Relaxed structures from a DFT study of these cases:
- F on N's site with added H near the interface of Al2O3 on GaN(0001)
- F on N's site near the interface of Al2O3 on GaN(0001)

They can include metastable forms and reference structures, such as a clean host or a free molecule. Learned potentials proposed many of the starting structures, and made any amorphous part.

A periodic cell (Al52FGa75H5N74O79, charge +2, net moment 1 μB), relaxed in r2SCAN:
286
Lattice="11.4785 0 0 -0.4415 11.47 0 -0.3313 -0.3754 23.6772" pbc="T T T"
N 7.866 5.507 0.045
N 8.743 2.469 0.118
N 2.53 4.008 0.073
N 10.954 4.798 0.148
N 0.799 10.093 0.056
N 6.547 0.18 0.233
N 0.339 1.698 0.191
N 4.76 6.27 0.19
N 6.97 8.562 0.156
N 3.911 9.365 0.205
N 1.689 7.068 0.262
N 10.046 7.847 0.301
N 9.16 10.91 0.274
Ga 5.17 1.489 0.673
Ga 2.163 2.201 0.694
Ga 7.361 3.751 0.684
Ga 4.317 4.469 0.745
Ga 2.553 10.632 0.747
Ga 10.478 3.017 0.774
Ga 1.233 5.248 0.801
Ga 9.575 6.02 0.811
Ga 6.567 6.761 0.781
Ga 3.487 7.575 0.826
Ga 0.345 8.361 0.839
Ga 5.679 9.838 0.824
Ga 10.968 11.349 0.796
Ga 8.304 0.743 0.851
Ga 8.688 9.105 0.881
N 5.198 1.456 2.662
N 2.117 2.212 2.666
N 10.504 2.986 2.725
N 7.406 3.747 2.684
N 4.317 4.496 2.709
N 6.546 6.801 2.741
N 2.55 10.635 2.71
N 10.955 11.389 2.741
N 8.296 0.708 2.78
N 1.234 5.272 2.75
N 9.614 6.032 2.76
N 3.446 7.57 2.765
N 0.359 8.34 2.779
N 8.729 9.108 2.807
N 5.665 9.869 2.762
Ga 3.444 0.954 3.323
Ga 0.357 1.714 3.345
Ga 5.652 3.228 3.328
Ga 2.561 3.982 3.341
Ga 4.78 6.277 3.341
Ga 3.887 9.372 3.347
Ga 6.518 0.199 3.36
Ga 8.731 2.498 3.372
Ga 10.939 4.764 3.374
Ga 7.85 5.514 3.373
Ga 1.681 7.053 3.383
Ga 10.056 7.818 3.381
Ga 6.968 8.582 3.407
Ga 0.802 10.13 3.382
Ga 9.18 10.898 3.394
N 6.528 0.199 5.314
N 3.442 0.957 5.286
N 0.347 1.717 5.31
N 8.742 2.485 5.337
N 5.658 3.242 5.293
N 2.558 3.986 5.305
N 10.932 4.766 5.335
N 7.866 5.536 5.336
N 4.785 6.294 5.299
N 10.061 7.822 5.339
N 3.894 9.375 5.3
N 0.792 10.13 5.336
N 9.179 10.891 5.349
N 1.676 7.051 5.353
N 6.98 8.6 5.359
Ga 5.204 1.468 5.933
Ga 2.112 2.205 5.943
Ga 4.33 4.512 5.91
Ga 1.222 5.238 5.921
Ga 3.476 7.585 5.883
Ga 0.335 8.345 5.928
Ga 5.656 9.891 5.948
Ga 2.572 10.647 5.917
Ga 11.382 -0.06 5.953
Ga 8.29 0.698 5.96
Ga 10.505 2.983 5.969
Ga 7.414 3.758 5.958
Ga 9.623 6.049 5.986
Ga 6.544 6.81 5.957
Ga 8.754 9.102 5.987
N 3.468 7.592 7.847
N -0.095 -0.073 7.916
N 8.291 0.691 7.924
N 5.196 1.48 7.887
N 2.097 2.199 7.913
N 10.513 2.985 7.948
N 7.419 3.773 7.919
N 4.322 4.532 7.863
N 1.212 5.238 7.91
N 6.548 6.834 7.914
N 0.36 8.331 7.915
N 5.657 9.907 7.905
N 2.574 10.646 7.865
N 9.636 6.069 7.966
N 8.787 9.094 7.954
Ga 1.704 7.041 8.237
Ga 3.45 0.947 8.527
Ga 8.73 2.475 8.538
Ga 5.639 3.259 8.511
Ga 2.585 3.978 8.491
Ga 4.776 6.312 8.486
Ga 6.988 8.636 8.527
Ga 3.89 9.378 8.488
Ga 0.818 10.119 8.462
Ga 6.512 0.228 8.565
Ga 0.337 1.688 8.576
Ga 10.911 4.771 8.585
Ga 7.86 5.561 8.569
Ga 9.177 10.893 8.568
Ga 10.109 7.832 8.659
F 1.895 6.772 10.191
N 2.609 3.941 10.443
N 4.749 6.345 10.423
N 3.869 9.39 10.431
N 0.854 10.299 10.377
N 6.465 0.288 10.536
N 3.442 0.946 10.488
N 8.718 2.486 10.481
N 5.619 3.295 10.451
N 7.841 5.582 10.54
N 6.971 8.687 10.468
N 9.162 10.902 10.531
N 0.312 1.663 10.601
N 10.884 4.779 10.617
N 10.15 7.849 10.65
Ga 2.126 2.182 11.082
Ga 7.384 3.767 11.051
Ga 4.344 4.58 11.098
Ga 1.22 5.045 11.063
Ga 6.505 6.883 11.077
Ga 5.638 9.96 11.103
Ga 2.59 10.646 11.129
Ga -0.137 -0.16 11.198
Ga 8.253 0.715 11.195
Ga 5.13 1.574 11.19
Ga 10.433 2.948 11.151
Ga 3.597 7.67 11.156
Ga 8.722 9.135 11.161
Ga 9.548 6.091 11.345
H 1.701 8.506 11.522
Ga 0.137 8.544 11.757
H 8.308 0.645 12.732
O 1.727 5.58 12.65
O 6.498 7.377 12.84
O -0.199 10.202 12.808
O 1.879 2.357 12.924
O 7.264 3.359 12.861
O 4.745 4.814 12.929
O 3.806 7.562 12.944
O 5.259 10.013 12.903
O 4.624 2.041 12.99
O 8.96 8.921 12.99
O 2.517 10.758 13
O 10.336 2.866 13.087
O 8.984 6.125 13.171
O 0.043 7.715 13.44
Al 8.026 7.615 13.716
Al 5.585 3.384 13.772
Al 0.4 2.417 13.9
Al 8.64 2.908 13.925
Al 3.894 6.063 13.916
Al 5.24 8.385 13.855
Al 0.904 6.277 13.991
Al 4.063 10.891 14.005
Al 10.425 9.037 14.246
Al 1.1 10.947 14.159
O 0.131 0.711 14.325
Al 3.067 2.264 14.304
O 8.616 1.345 14.826
O -0.278 5.331 14.897
Al 9.376 5.749 14.939
O 2.419 6.143 14.931
O 6.888 8.594 14.883
O 5.467 0.533 15.001
O 4.126 3.559 15.019
O 4.217 9.435 15.017
O 3.024 0.581 15.091
O 5.018 6.838 15.053
O 6.674 2.987 15.203
O 8.972 4.039 15.179
O 9.513 7.649 15.191
Al 10.116 0.496 15.291
O 1.44 2.766 15.308
O 0.59 9.656 15.289
O 9.383 10.252 15.251
Al 6.971 1.176 15.601
O 7.494 5.946 15.663
Al 7.891 9.609 15.964
Al 6.417 7.282 16.148
Al 7.451 4.233 16.293
Al 4.485 0.84 16.546
O 7.137 11.058 16.516
O 10.621 1.546 16.648
Al 2.437 6.543 16.621
Al 4.294 3.952 16.749
Al -0.13 5.26 16.668
Al 4.065 9.188 16.713
Al 0.834 2.221 16.874
O 2.604 8.261 16.868
Al 0.896 8.941 16.92
O 9.707 5.844 17.003
O 0.714 6.759 16.952
Al 9.503 7.623 17.148
O 7.864 8.284 17.148
O 6.131 1.463 17.221
O 3.756 2.347 17.308
O 5.895 4.505 17.368
O 5.276 8.027 17.375
O 0.237 3.77 17.526
O 3.17 5.189 17.479
O 10.658 8.94 17.462
O 3.992 10.776 17.507
O 8.54 3.78 17.739
Al 9.596 2.405 17.881
Al 7.123 0.345 18.054
O 1.564 1.427 18.257
O 8.595 1.1 18.546
O 1.51 9.815 18.483
Al 9.054 5.317 18.725
O 9.654 7.208 19.045
Al 3.318 2.306 19.053
Al 5.063 7.674 19.1
Al 5.88 4.63 19.204
Al 10.284 9.355 19.157
Al 1.563 -0.059 19.255
O 5.932 10.81 19.278
O -0.614 11.062 19.323
O 10.576 2.232 19.366
Al 2.926 5.321 19.433
O 4.644 6.003 19.436
O 8.695 10.145 19.397
Al 4.125 10.648 19.421
Al 0.313 3.525 19.451
O 2.151 3.669 19.462
O 10.693 4.971 19.48
O 1.663 6.635 19.479
O 3.743 8.82 19.453
O 3.424 0.573 19.643
Al 9.873 0.53 19.662
O 4.818 3.258 19.681
O 7.527 5.174 19.699
Al 1.936 8.444 19.675
Al -0.223 6.681 19.848
Al 7.129 9.681 19.878
O 6.498 8.097 19.95
O 0.101 8.5 20.098
O 1.596 -0.298 21.161
O 6.742 2.085 21.329
O 0.503 3.613 21.341
O 3.043 5.154 21.34
O 9.322 0.671 21.38
O 4.003 10.61 21.365
O 5.806 4.771 21.542
O 2.036 8.639 21.493
O 3.411 2.279 21.55
Al 5.252 2.938 21.574
O 8.962 3.868 21.59
O 10.781 6.328 21.586
O 7.248 9.765 21.646
Al 3.183 0.447 21.702
Al 7.599 5.136 21.661
O 8.02 6.922 21.728
O 4.834 7.638 21.753
O 10.032 9.281 21.751
Al 0.479 9.586 21.799
Al 8.344 2.153 21.916
Al 2.232 3.64 21.852
Al 6.634 8.076 21.9
Al 10.595 4.536 21.955
Al 4.486 5.897 22.011
Al 3.665 8.991 22.031
Al 8.768 10.505 22.128
Al 9.621 7.541 22.153
H -0.017 1.305 22.847
H 6.251 -0.228 22.889
H 1.359 6.723 22.918
N 5.271 2.869 23.649
N 3.101 0.515 23.662

A periodic cell (Al52FGa75H5N74O79, net moment 1 μB), relaxed in r2SCAN:
286
Lattice="11.4785 0 0 -0.4415 11.47 0 -0.3313 -0.3754 23.6772" pbc="T T T"
N 7.856 5.495 0.037
N 0.795 10.085 0.04
N 8.735 2.454 0.11
N 2.526 4.004 0.062
N 10.95 4.781 0.116
N 6.534 0.168 0.233
N 0.332 1.684 0.183
N 4.747 6.263 0.174
N 6.959 8.554 0.155
N 3.903 9.36 0.19
N 1.68 7.06 0.251
N 10.039 7.834 0.298
N 9.152 10.893 0.285
Ga 5.154 1.481 0.668
Ga 2.155 2.193 0.687
Ga 7.349 3.736 0.672
Ga 4.309 4.463 0.743
Ga 2.543 10.623 0.744
Ga 10.471 3.004 0.762
Ga 1.222 5.237 0.789
Ga 9.571 6.002 0.796
Ga 6.553 6.748 0.775
Ga 3.477 7.569 0.819
Ga 0.338 8.354 0.833
Ga 5.663 9.825 0.831
Ga 10.965 11.334 0.798
Ga 8.293 0.73 0.851
Ga 8.679 9.087 0.887
N 5.174 1.438 2.661
N 2.102 2.193 2.659
N 10.489 2.963 2.711
N 7.385 3.726 2.672
N 4.301 4.486 2.705
N 1.217 5.255 2.733
N 9.597 6.014 2.746
N 6.519 6.785 2.735
N 2.531 10.614 2.71
N 10.944 11.368 2.739
N 8.274 0.687 2.777
N 3.426 7.557 2.755
N 0.343 8.325 2.767
N 8.71 9.089 2.809
N 5.636 9.85 2.767
Ga 3.421 0.93 3.336
Ga 0.343 1.692 3.35
Ga 5.629 3.211 3.329
Ga 2.543 3.965 3.342
Ga 6.494 0.18 3.368
Ga 8.713 2.48 3.365
Ga 10.924 4.743 3.366
Ga 7.827 5.495 3.36
Ga 4.751 6.268 3.357
Ga 1.661 7.037 3.385
Ga 10.046 7.8 3.388
Ga 6.945 8.565 3.41
Ga 3.857 9.349 3.376
Ga 0.785 10.105 3.403
Ga 9.167 10.881 3.397
N 6.497 0.172 5.32
N 3.407 0.921 5.298
N 0.329 1.683 5.308
N 8.716 2.461 5.322
N 5.628 3.217 5.291
N 2.535 3.962 5.296
N 10.908 4.737 5.313
N 7.826 5.512 5.313
N 4.741 6.284 5.315
N 1.643 7.027 5.332
N 10.043 7.804 5.339
N 3.846 9.34 5.33
N 0.765 10.092 5.348
N 9.164 10.875 5.344
N 6.947 8.582 5.355
Ga 5.167 1.442 5.942
Ga 4.3 4.492 5.922
Ga 1.201 5.229 5.931
Ga 11.37 -0.094 5.987
Ga 8.268 0.674 5.961
Ga 2.087 2.187 5.963
Ga 10.486 2.953 5.963
Ga 7.387 3.733 5.953
Ga 9.591 6.019 5.956
Ga 6.51 6.79 5.957
Ga 3.404 7.549 5.957
Ga 0.327 8.304 5.992
Ga 8.726 9.087 5.979
Ga 5.611 9.861 5.967
Ga 2.525 10.616 5.973
N -0.105 -0.107 7.94
N 8.264 0.662 7.915
N 5.15 1.452 7.89
N 2.077 2.173 7.925
N 10.484 2.936 7.922
N 7.39 3.739 7.906
N 4.298 4.51 7.872
N 1.176 5.177 7.872
N 9.583 6.022 7.908
N 6.518 6.813 7.906
N 3.385 7.548 7.92
N 0.333 8.284 7.946
N 8.737 9.091 7.932
N 5.596 9.874 7.921
N 2.509 10.609 7.924
Ga 6.482 0.206 8.549
Ga 8.711 2.446 8.537
Ga 5.612 3.231 8.51
Ga 2.555 3.957 8.514
Ga 10.875 4.734 8.543
Ga 4.746 6.298 8.502
Ga 6.952 8.618 8.527
Ga 3.824 9.338 8.539
Ga 3.405 0.911 8.57
Ga 0.318 1.661 8.608
Ga 7.825 5.528 8.56
Ga 1.628 6.947 8.578
Ga 10.042 7.788 8.589
Ga 0.76 10.072 8.608
Ga 9.167 10.879 8.587
N 5.615 3.263 10.444
N 4.804 6.329 10.435
H 1.308 7.558 10.368
N 6.454 0.288 10.497
N 3.394 0.903 10.526
N 8.719 2.465 10.474
N 2.626 3.925 10.48
N 10.845 4.763 10.515
N 7.818 5.539 10.53
N 10.005 7.787 10.543
N 6.946 8.691 10.467
N 3.811 9.379 10.495
N 9.177 10.91 10.542
N 0.306 1.668 10.602
N 0.744 10.123 10.568
Ga 1.22 5.108 10.957
Ga 10.444 2.949 11.147
Ga 7.38 3.728 11.051
Ga 4.366 4.566 11.09
Ga 6.554 6.878 11.107
Ga 8.725 9.141 11.126
Ga 5.615 9.98 11.07
Ga 8.246 0.697 11.187
Ga 5.105 1.542 11.18
Ga 2.102 2.173 11.154
Ga 3.719 7.658 11.229
Ga 2.491 10.616 11.22
Ga -0.118 -0.139 11.319
Ga 9.541 6.039 11.285
Ga 0.226 8.379 11.287
F 2.339 6.495 11.897
H 8.255 0.637 12.721
O 0.912 4.835 12.783
O 7.305 3.353 12.869
O 4.815 4.832 12.921
O 6.67 7.415 12.872
O 9.091 8.98 12.946
O 5.383 10.135 12.888
O 4.682 2.005 12.971
O 1.84 2.312 12.991
O 4.125 7.68 12.995
O 10.374 2.905 13.09
O 9.091 6.123 13.15
O 0.202 7.814 13.129
O -0.246 10.7 13.102
O 2.559 10.782 13.092
Al 8.22 7.66 13.714
Al 5.622 3.34 13.765
Al 0.534 3.407 13.761
Al 0.888 6.291 13.793
Al 5.451 8.553 13.835
Al 8.71 2.9 13.913
Al 4.129 6.163 13.907
Al 4.146 10.976 13.99
Al 10.588 9.19 14.109
Al 1.145 11.08 14.324
Al 2.985 2.326 14.38
O 2.476 6.187 14.641
O 8.688 1.326 14.778
O -0.215 5.309 14.88
Al 9.438 5.736 14.932
O 7.001 8.636 14.892
O 5.59 0.553 15.007
O 4.18 3.559 14.988
O 4.384 9.507 15.011
O 9.638 7.65 15.113
O 0.485 0.744 15.221
O 3.153 0.673 15.156
O 6.722 3.001 15.216
O 9.01 4.041 15.176
O 5.074 6.793 15.22
O 0.706 9.54 15.217
O 1.47 3.077 15.276
O 9.466 10.274 15.253
Al 10.204 0.53 15.391
Al 7.076 1.199 15.617
O 7.592 5.98 15.698
Al 7.99 9.665 15.978
Al 6.52 7.325 16.178
Al 7.491 4.257 16.285
Al 2.568 6.557 16.38
Al 4.557 0.88 16.512
Al 0.718 2.047 16.623
O 7.257 11.103 16.587
Al 4.343 3.981 16.703
Al -0.017 5.229 16.656
Al 4.16 9.227 16.688
O 10.39 1.597 16.79
O 0.848 6.758 16.799
O 2.726 8.253 16.782
Al 0.979 8.85 16.846
O 9.825 5.857 16.985
Al 9.598 7.623 17.048
O 7.975 8.302 17.122
O 6.197 1.488 17.227
O 3.835 2.38 17.279
O 5.93 4.528 17.357
O 3.2 5.229 17.365
O 5.393 8.123 17.4
O 10.749 8.899 17.436
O 0.223 3.701 17.483
O 4.038 10.808 17.495
O 8.533 3.858 17.767
Al 9.531 2.465 18.02
Al 7.149 0.376 18.102
O 1.558 1.413 18.117
O 1.549 9.785 18.433
O 8.525 1.182 18.747
Al 9.084 5.377 18.712
Al 3.309 2.314 18.966
O 9.683 7.215 19.033
Al 1.572 -0.054 19.147
Al 5.082 7.691 19.085
Al 10.302 9.343 19.102
Al 5.898 4.636 19.183
O 5.937 10.807 19.29
O -0.604 11.056 19.265
O 10.589 2.238 19.446
Al 0.349 3.505 19.354
O 2.179 3.687 19.382
Al 2.926 5.344 19.355
O 4.647 6.014 19.387
O 1.652 6.649 19.441
O 3.756 8.826 19.448
O 8.713 10.139 19.383
Al 4.124 10.662 19.393
O 10.721 4.971 19.466
O 3.406 0.591 19.603
Al 9.902 0.531 19.683
O 4.833 3.259 19.668
O 7.538 5.207 19.704
Al 1.944 8.453 19.652
Al -0.208 6.684 19.85
Al 7.144 9.682 19.875
O 6.512 8.096 19.959
O 0.106 8.517 20.094
O 1.589 -0.303 21.118
O 6.739 2.077 21.339
O 0.541 3.625 21.299
O 3.045 5.16 21.298
O 3.988 10.624 21.343
O 9.353 0.65 21.41
O 3.411 2.282 21.545
Al 5.245 2.935 21.543
O 5.803 4.774 21.531
O 2.041 8.634 21.476
O 8.962 3.856 21.576
Al 7.6 5.133 21.647
O 10.785 6.324 21.579
O 7.255 9.763 21.646
Al 3.159 0.454 21.671
O 8.022 6.92 21.735
O 4.833 7.638 21.744
Al 2.243 3.65 21.84
O 10.032 9.27 21.76
Al 0.479 9.586 21.77
Al 8.349 2.137 21.903
Al 10.611 4.515 21.907
Al 6.635 8.073 21.897
Al 4.478 5.896 21.994
Al 3.665 8.998 22.012
Al 8.775 10.49 22.142
Al 9.625 7.534 22.151
H -0.025 1.285 22.839
H 6.238 -0.24 22.889
H 1.349 6.715 22.907
N 3.087 0.507 23.646
N 5.259 2.861 23.643

A periodic cell (Al52FGa75H5N74O79, net moment 1 μB), relaxed in r2SCAN:
286
Lattice="11.4785 0 0 -0.4415 11.47 0 -0.3313 -0.3754 23.6772" pbc="T T T"
N 7.863 5.497 0.034
N 0.795 10.09 0.036
N 8.742 2.46 0.112
N 2.528 4.007 0.062
N 10.955 4.785 0.115
N 6.966 8.557 0.146
N 6.543 0.177 0.226
N 0.337 1.689 0.184
N 4.752 6.266 0.17
N 1.686 7.065 0.246
N 3.908 9.367 0.182
N 10.043 7.836 0.296
N 9.155 10.895 0.282
Ga 5.16 1.484 0.666
Ga 2.16 2.198 0.691
Ga 7.356 3.74 0.673
Ga 4.313 4.465 0.739
Ga 2.546 10.631 0.735
Ga 10.478 3.011 0.766
Ga 1.227 5.242 0.788
Ga 9.579 6.003 0.797
Ga 6.562 6.753 0.766
Ga 3.484 7.576 0.811
Ga 0.343 8.358 0.829
Ga 5.673 9.832 0.817
Ga 10.967 11.34 0.794
Ga 8.302 0.735 0.852
Ga 8.685 9.09 0.885
N 5.189 1.443 2.658
N 2.115 2.203 2.662
N 10.507 2.973 2.717
N 7.4 3.731 2.672
N 4.313 4.486 2.699
N 1.232 5.263 2.731
N 9.617 6.015 2.746
N 6.544 6.79 2.723
N 3.446 7.566 2.747
N 2.543 10.628 2.696
N 10.957 11.377 2.736
N 8.294 0.694 2.777
N 0.358 8.333 2.762
N 8.728 9.094 2.806
N 5.66 9.859 2.752
Ga 3.435 0.939 3.336
Ga 5.645 3.215 3.328
Ga 2.555 3.975 3.346
Ga 4.776 6.268 3.333
Ga 3.878 9.369 3.349
Ga 6.513 0.189 3.363
Ga 0.358 1.698 3.355
Ga 8.731 2.487 3.368
Ga 10.945 4.75 3.378
Ga 7.848 5.499 3.359
Ga 1.678 7.044 3.377
Ga 10.061 7.803 3.383
Ga 6.963 8.57 3.402
Ga 0.801 10.116 3.393
Ga 9.185 10.885 3.399
N 6.526 0.186 5.312
N 3.428 0.936 5.297
N 0.352 1.689 5.314
N 8.745 2.469 5.324
N 5.65 3.223 5.29
N 2.55 3.978 5.304
N 10.945 4.746 5.331
N 7.86 5.513 5.312
N 4.784 6.276 5.278
N 1.677 7.042 5.324
N 10.067 7.804 5.333
N 6.976 8.586 5.346
N 3.881 9.377 5.292
N 0.79 10.106 5.336
N 9.192 10.877 5.348
Ga 5.19 1.448 5.943
Ga 4.321 4.5 5.917
Ga 6.542 6.791 5.947
Ga 3.471 7.574 5.876
Ga -0.081 -0.088 5.995
Ga 8.297 0.68 5.96
Ga 2.108 2.2 5.97
Ga 10.513 2.959 5.974
Ga 7.412 3.736 5.954
Ga 1.231 5.252 5.956
Ga 9.619 6.023 5.969
Ga 0.35 8.32 5.964
Ga 8.755 9.086 5.981
Ga 5.646 9.873 5.951
Ga 2.55 10.627 5.966
N 3.502 7.592 7.79
N 8.302 0.664 7.912
N 5.174 1.452 7.891
N 2.097 2.199 7.933
N 10.521 2.943 7.932
N 7.416 3.737 7.907
N 4.314 4.517 7.864
N 1.22 5.254 7.924
N 9.615 6.022 7.923
N 6.557 6.809 7.895
N 0.358 8.302 7.921
N 8.782 9.078 7.937
N 5.651 9.888 7.898
N 2.533 10.621 7.92
N -0.066 -0.11 7.954
Ga 1.745 7.058 8.425
Ga 6.517 0.211 8.547
Ga 8.74 2.446 8.543
Ga 5.631 3.237 8.503
Ga 2.569 3.983 8.539
Ga 4.777 6.309 8.47
Ga 6.987 8.613 8.516
Ga 3.88 9.362 8.509
Ga 3.421 0.927 8.577
Ga 0.348 1.661 8.622
Ga 10.904 4.741 8.576
Ga 7.851 5.526 8.566
Ga 10.092 7.779 8.606
Ga 0.796 10.06 8.62
Ga 9.199 10.872 8.585
H 2.166 7.271 9.931
N 5.609 3.264 10.432
N 4.773 6.328 10.408
N 6.481 0.275 10.493
N 3.384 0.922 10.534
N 8.71 2.428 10.479
N 2.575 3.984 10.5
N 10.778 4.671 10.541
N 7.802 5.532 10.532
N 6.978 8.665 10.454
N 3.878 9.428 10.459
N 9.212 10.878 10.535
N 0.332 1.621 10.622
N 10.076 7.741 10.578
N 0.794 9.989 10.597
Ga 7.378 3.711 11.048
Ga 1.119 5.206 10.974
Ga 4.347 4.563 11.072
Ga 6.524 6.866 11.105
Ga 3.642 7.684 11.123
Ga 8.746 9.113 11.123
Ga 5.653 9.961 11.059
Ga 8.266 0.664 11.188
Ga 5.126 1.53 11.165
Ga 2.107 2.216 11.187
Ga 10.439 2.882 11.159
Ga 2.532 10.614 11.218
Ga 9.528 5.989 11.303
Ga -0.518 11.278 11.308
Ga 0.193 8.358 11.477
F 1.909 7.567 11.956
H 8.3 0.591 12.72
O 1.035 4.999 12.823
O 4.754 1.948 12.948
O 7.309 3.357 12.872
O 4.792 4.79 12.909
O 6.679 7.394 12.862
O 4.135 7.555 12.892
O 5.394 10.057 12.879
O 1.828 2.43 13.02
O 9.061 9.011 12.954
O 10.383 2.974 13.1
O -0.232 10.688 13.104
O 2.571 10.812 13.101
O 9.072 6.119 13.169
O 0.007 7.847 13.313
Al 5.603 3.311 13.746
Al 8.21 7.673 13.71
Al 0.511 3.565 13.79
Al 5.412 8.449 13.824
Al 8.714 2.913 13.905
Al 4.11 6.116 13.901
Al 0.84 6.386 13.898
Al 4.187 10.92 13.94
Al 10.54 9.234 14.158
Al 1.146 11.12 14.345
Al 2.877 2.38 14.47
O 2.468 6.242 14.667
O 8.652 1.337 14.765
O -0.256 5.255 14.866
O 6.98 8.631 14.891
O 5.539 0.508 15.016
O 4.136 3.577 14.986
Al 9.375 5.734 14.957
O 4.325 9.452 14.976
O 5.095 6.829 15.145
O 3.06 0.733 15.208
O 0.433 0.781 15.198
O 6.664 2.992 15.223
O 8.971 4.03 15.197
O 9.567 7.645 15.153
O 1.403 3.134 15.323
O 0.698 9.606 15.262
O 9.438 10.287 15.27
Al 10.16 0.548 15.39
Al 7.028 1.193 15.604
O 7.556 5.96 15.731
Al 7.957 9.661 15.982
Al 6.507 7.328 16.174
Al 7.451 4.235 16.299
Al 2.516 6.553 16.414
Al 4.5 0.868 16.504
Al 0.665 2.038 16.634
O 7.232 11.109 16.577
Al 4.323 3.975 16.71
Al -0.064 5.186 16.657
Al 4.122 9.209 16.664
O 10.345 1.571 16.813
O 0.8 6.707 16.776
O 2.675 8.248 16.82
Al 0.962 8.924 16.875
O 9.793 5.847 16.992
Al 9.567 7.62 17.067
O 7.941 8.311 17.145
O 6.15 1.476 17.219
O 3.804 2.383 17.287
O 5.902 4.52 17.37
O 3.189 5.232 17.372
O 5.349 8.098 17.381
O 10.733 8.894 17.449
O 0.15 3.672 17.507
O 3.998 10.788 17.476
O 8.501 3.848 17.781
Al 9.505 2.463 18.038
Al 7.12 0.38 18.093
O 1.514 1.414 18.125
O 1.534 9.808 18.454
Al 9.063 5.368 18.718
O 8.49 1.18 18.758
Al 3.305 2.324 18.981
O 9.666 7.212 19.036
Al 5.064 7.688 19.078
Al 10.282 9.34 19.118
Al 1.546 -0.038 19.168
Al 5.883 4.637 19.195
O 5.909 10.799 19.272
O -0.625 11.05 19.288
Al 0.326 3.489 19.368
O 2.159 3.689 19.379
Al 2.91 5.344 19.36
O 4.632 6.014 19.396
O 1.637 6.649 19.432
O 3.739 8.82 19.449
O 8.692 10.139 19.379
Al 4.096 10.657 19.376
O 10.557 2.229 19.468
O 10.701 4.966 19.479
O 3.39 0.596 19.596
Al 9.871 0.521 19.685
O 4.823 3.259 19.676
O 7.523 5.21 19.71
Al 1.93 8.452 19.655
Al -0.222 6.68 19.848
O 6.497 8.095 19.948
Al 7.121 9.684 19.865
O 0.096 8.512 20.094
O 1.579 -0.294 21.126
O 6.736 2.08 21.343
O 0.533 3.617 21.304
O 3.032 5.163 21.3
O 3.975 10.627 21.332
O 9.336 0.646 21.415
O 3.403 2.285 21.542
O 5.796 4.775 21.531
O 2.031 8.638 21.476
Al 5.243 2.936 21.551
O 8.957 3.859 21.577
Al 7.595 5.134 21.65
O 10.783 6.326 21.58
O 7.24 9.764 21.637
Al 3.155 0.457 21.673
O 8.019 6.922 21.729
O 4.827 7.641 21.742
Al 2.236 3.65 21.843
O 10.021 9.271 21.753
Al 0.471 9.591 21.77
Al 8.347 2.139 21.905
Al 10.606 4.518 21.905
Al 6.63 8.073 21.889
Al 4.472 5.898 21.989
Al 3.66 9.002 22.004
Al 8.761 10.488 22.14
Al 9.621 7.534 22.151
H -0.018 1.294 22.84
H 6.25 -0.225 22.882
H 1.353 6.719 22.904
N 3.092 0.514 23.644
N 5.263 2.864 23.642
